formula; space group; theory; remark; heat of formation [eV/atom]
TaWSe4; P-6m2; rev-vdW-DF2; -; -0.67
Ta3NbN4; P3m1; DFT (PBE); -; -0.78
Li2VSe2; Fmm2; DFT (PBE); doubtful: it includes the strain energy of another functional's geometry; -0.77
Cd2AsVO6; Cmc21; PBE+U; -; -1.77
Sc2Os2O7; Fd-3m; r2SCAN meta-GGA; -; -2.23
CoNi2Cu; C2/m; r2SCAN meta-GGA; doubtful: it includes the strain energy of another functional's geometry; 0.06
Ti3Cu2Ag; Pmmn; MACE-MPA-0 (machine-learned potential); -; -0.08
β-tin nitride; P63/m; PBE+D3; doubtful: it includes the strain energy of another functional's geometry; 0.26
scheelite-type yttrium arsenate; -; r2SCAN+rVV10; doubtful: it includes the strain energy of another functional's geometry; -2.72
InB3N4; P-6m2; DFT-LDA; -; 0.60
Na2LiS3; Amm2; DFT (PBE); doubtful: it includes the strain energy of another functional's geometry; -0.84
TaSi; Cmmm; DFT (PBE); -; -0.23